{"compound": "Si(100)-(2×1), with one F on each dimer atom", "system": "etch step F2(g) → F (on a further Si) + F (on its neighbour Si and the site's own Ge), with the surface's Si-Ge (the named bond) parted (the first reaction of F2 near the Ge-Si back bond of (*Si)2(*SiF)GeF; Ge in place of the reacting Si atom), 1.18 nm² cell", "method": "transition-state theory on r2SCAN+rVV10", "remark": "this method missed its lab check on barriers; another bond may react more easily", "log10 r (r in s⁻¹ per free site) from the gas phase at 1 Torr, 250 °C": 4.3, "log10 r (r in s⁻¹ per free site) from the gas phase at 1 Torr, 600 °C": 4.0, "log10 of the rate constant (s⁻¹) from the adsorbed state at 25 °C": 11.6, "log10 of the rate constant (s⁻¹) from the adsorbed state at 250 °C": 12.1}
{"compound": "otherwise H-covered Ge(001)-2×1", "system": "reaction Ge2H6(g) → GeH3* + GeH3* (dissociative adsorption; GeH3 goes to the Ge atom and GeH3 to the Si atom) at the two atoms of one dimer (bare Ge and bare Si), 2.56 nm² cell", "method": "transition-state theory on r2SCAN+rVV10", "remark": "this method missed its lab check on barriers", "log10 r (r in s⁻¹ per free site), from the gas phase at 1 Torr and 300 °C": -0.7, "log10 r (r in s⁻¹ per free site), from the gas phase at 1 Torr and 400 °C": -0.4, "log10 r (r in s⁻¹ per free site), from the gas phase at 1 Torr and 500 °C": -0.1, "log10 of the rate constant in s⁻¹ from the adsorbed state at 300 °C": 5.7, "log10 of the rate constant in s⁻¹ from the adsorbed state at 400 °C": 6.6, "log10 of the rate constant in s⁻¹ from the adsorbed state at 500 °C": 7.4}
{"compound": "otherwise H-terminated 4H-SiC(0001) with bilayer steps", "system": "reaction H(g) + F* → HF(g) (abstraction by a radical) at a surface C atom at a step's edge, neighbouring C atom carrying H, lateral cell area 2.62 nm²", "method": "transition-state theory on RPBE//r2SCAN+rVV10", "remark": "r2SCAN+rVV10 missed its lab check on barriers; a barrierless path may exist", "log10 r (r in s⁻¹ per free site), from the gas phase at 1 Torr and 1100 °C": 3.5, "log10 r (r in s⁻¹ per free site), from the gas phase at 1 Torr and 1350 °C": 3.9, "log10 r (r in s⁻¹ per free site), from the gas phase at 1 Torr and 1600 °C": 4.1}
{"compound": "clean strained Ge(001)-(2×1), ε_∥ = −1.5%", "system": "reaction SiHCl3(g) → SiHCl2* + Cl* (dissociative adsorption; the two halves go to the two atoms of one dimer) at whichever two nearby dimer atoms give the lowest path (bare Ge and bare Ge), surface cell area 2.48 nm²", "method": "transition-state theory on RPBE//r2SCAN+rVV10", "remark": "r2SCAN+rVV10 missed its lab check on barriers", "log10 r (r in s⁻¹ per free site), from the gas phase at 1 Torr and 300 °C": -6.0, "log10 r (r in s⁻¹ per free site), from the gas phase at 1 Torr and 400 °C": -5.0, "log10 r (r in s⁻¹ per free site), from the gas phase at 1 Torr and 500 °C": -4.2}
{"compound": "amorphous SiO2 surface with 4.1 OH nm⁻²", "system": "etch step (*O)3Si(OH) + HF(g) → (*O)2SiF(OH) + *OH (HF breaking the Si-O back bond), initial first coordination shell of one Si: four O neighbors at 1.59, 1.61, 1.64, 1.65 Å, in-plane cell area 1.45 nm²", "method": "transition-state theory on ωB97M-V//r2SCAN+rVV10", "remark": "r2SCAN+rVV10 missed its lab check on barriers; a higher saddle may lie on the way; one patch of a glass that a learned potential made; one site of one small amorphous model; the surface is metastable, as it has a lower form", "log10 r (r in s⁻¹ per free site) from the gas phase at 1 Torr, 25 °C": -10.2, "log10 r (r in s⁻¹ per free site) from the gas phase at 1 Torr, 250 °C": -4.9, "log10 r (r in s⁻¹ per free site) from the gas phase at 1 Torr, 600 °C": -2.0, "log10 of the rate constant (s⁻¹) from the adsorbed state at 25 °C": -9.7, "log10 of the rate constant (s⁻¹) from the adsorbed state at 250 °C": -0.1, "log10 of the rate constant (s⁻¹) from the adsorbed state at 600 °C": 5.1}
{"compound": "OH/NH-terminated β-Si3N4(0001) (6.0 OH/nm², 6.0 NH/nm²)", "system": "etch step (*N)2(*NH)Si(OH) + HF(g) → (*N)2SiF(OH)···*NH2 (HF adding across the Si-N back bond (to *NH)), 1.50 nm² supercell", "method": "transition-state theory on RPBE//r2SCAN+rVV10", "remark": "r2SCAN+rVV10 missed its lab check on barriers; the surface is metastable, as it has a lower form", "log₁₀ of the barrier-crossing rate (s⁻¹ per free site) from the gas phase at 25 °C and 1 Torr": -18.1, "log₁₀ of the barrier-crossing rate (s⁻¹ per free site) from the gas phase at 250 °C and 1 Torr": -9.3, "log₁₀ of the barrier-crossing rate (s⁻¹ per free site) from the gas phase at 600 °C and 1 Torr": -4.7, "log10 of the rate constant in s⁻¹ for reaction from the adsorbed state at 25 °C": -11.9, "log10 of the rate constant in s⁻¹ for reaction from the adsorbed state at 250 °C": -1.5}
{"compound": "chlorinated m-HfO2(-111), terminal Cl 2.3 nm⁻², bridging Cl 6.9 nm⁻²", "system": "etch step *HfCl3 + HCl(g) → *HfCl3-Cl + H (on 1 O) (HCl splitting its H-Cl bond), surface unit cell of 1.31 nm²", "method": "transition-state theory on HSE06-D3(BJ)//r2SCAN+rVV10", "remark": "not checked against measurements; includes the strain of a crowded layer", "log10 r (r in s⁻¹ per free site) from the gas phase at 1 Torr, 25 °C": -17.2, "log10 r (r in s⁻¹ per free site) from the gas phase at 1 Torr, 250 °C": -8.8, "log10 r (r in s⁻¹ per free site) from the gas phase at 1 Torr, 600 °C": -4.3, "log10 of the rate constant (s⁻¹) from the adsorbed state at 25 °C": -12.8, "log10 of the rate constant (s⁻¹) from the adsorbed state at 250 °C": -2.4, "log10 of the rate constant (s⁻¹) from the adsorbed state at 600 °C": 3.1}